Calculations on a (010)-oriented AlGaAs2 surface (space group Pmc21, no. 26) (thickness t = 6.9 Å) with PBE0@PBE yield a calculated minimum direct energy gap of 2.763 eV.
With PBE, we obtain for a (110)-oriented zincblende aluminium phosphide surface (space group F-43m, no. 216) (thickness t = 15.6 Å) a mean nearest-neighbour (NN) spacing of 2.364 Å, a slab thickness d between the centres of the outermost atoms of 13.99 Å and a minimum atomic pair distance r_min of 2.332 Å.
With PBEsol, we obtain for neutral H_i in fcc copper (27-atom supercell) a displacement d_max of the most displaced host atom of 0.039 Å.
Calculations on MnTiCaSrO6 (space group Pmmm, no. 47) with WC yield a net magnetic moment μ of 0.30 μ_B/atom.
With PBE, we obtain for a (10-10)-oriented titanium(II) selenide surface (space group P63/mmc, no. 194) (thickness t = 11.6 Å) a D(E) averaged from about 0.2 eV below to about 0.2 eV above EF of 0.924 states/eV per atom.
Experiment gives bulk Bi (R-3m) a smallest direct gap of 0.01 eV (0 K, L-point gap of a semimetal, indirect band overlap). With PBEsol+SOC, we obtain for a (0001)-oriented alpha-elemental bismuth surface (thickness t = 15.5 Å) a calculated electronic band gap of 0.00 eV.
With PW91, we obtain for Pb2CdCs3F9 (space group P-3m1, no. 164) an average volume per atom of 21.7 Å³ per atom.
With PBEsol, we obtain for NiPdMn2 (space group P4/mmm, no. 123) an average volume per atom of 13.1 Å³ per atom.
With PET-OMat-S (machine-learned potential), we obtain for Hf_Th in thorium hexaboride (space group Pm-3m, no. 221) (site fraction 1/4) an energy of substitution of 2.93 eV.
Calculations on P_O (site 3 of 3) in α-cadmium(II) sulfate (space group Pmn21, no. 31) (site fraction 1/16) with r²SCAN yield a total spin moment per cell of 1 μ_B and a maximum local spin moment of 0.342 μ_B.
Calculations on a (110)-oriented zircon-type ZrSiO4 surface (thickness t = 7.0 Å) with PBE0@PBE yield an E_vac − E_CBM of 2.46 eV.
Calculations on half-Heusler CdLiAs with rev-vdW-DF2 (remark: doubtful) yield a longitudinal acoustic velocity (polycrystalline average) of 3.987 km s⁻¹, a transverse sound velocity vt of the polycrystalline aggregate of 2.245 km s⁻¹ and an elastic Debye temperature θD of 268.1 K.
When bulk BN (hexagonal, P63/mmc) is measured, the band gap is 5.9 eV. With HSE06, we obtain for a (11-20)-oriented wurtzite boron nitride surface (thickness t = 7.6 Å) a calculated electronic band gap of 5.43 eV.
Calculations on a neutral C interstitial in Nb5Te4 (space group I4/m) (27-atom cell) with PBEsol yield a displacement d_max of the most displaced host atom of 0.996 Å.
Measurements on VSi2 (P6222) find a work function of 3.2 eV (298 K). With PBEsol, we obtain for the (0001) surface of C40 VSi2 (space group P6422) (10.5 Å film) a work function Φ of 4.19 eV.
With optB88-vdW, we obtain for Zn4Se3Te (space group Amm2, no. 38) a formation energy per atom of -0.57 eV atom⁻¹.
With LDA, we obtain for the (11-20) surface of InGaAsP (space group P3m1) (4.1 Å film) (remark: doubtful: it includes the strain energy of another functional's geometry) a γ_surf of 0.59 J m⁻².
With HSE06@PBE, we obtain for aluminum trichloride (space group C2/m, no. 12) a calculated minimum direct energy gap of 6.719 eV.
Calculations on Hg4CdS5 (space group R3m, no. 160) with PBEsol yield a cell parameter a of 4.150 Å, a c-axis length of 50.74 Å, a density of 7.077 g cm⁻³, a mean nearest-neighbour (NN) spacing of 2.538 Å and a minimum atomic pair distance r_min of 2.527 Å.
With r²SCAN, we obtain for a neutral Al-on-Pd antisite in delta-Pd2Al3 (space group P-3m1) (30-atom cell) a D(E) averaged from about 0.4 eV below to about 0.4 eV above EF of 0.200 states/eV per atom.
Calculations on MoTaSSe3 (space group P3m1, no. 156) with optB88-vdW (remark: doubtful) yield a D(E) averaged from about 0.4 eV below to about 0.4 eV above EF of 0.384 states/eV per atom.
Calculations on the (110) surface of MgGeP2 (space group I-42d) (8.2 Å film) with PBE yield a γ_surf of 0.69 J m⁻².
Calculations on β1-ZnNi (space group P4/mmm, no. 123) with LDA yield a D(E) averaged from about 0.2 eV below to about 0.2 eV above EF of 0.294 states/eV per atom.
With r²SCAN+rVV10, we obtain for neutral Se_W (site 1 of 3) in W3NbSe8 (space group Pmm2, no. 25) (supercell size: 24 atoms, reference: pure elements) (remark: doubtful: it includes the strain energy of another functional's geometry) an E_f of 4.91 eV.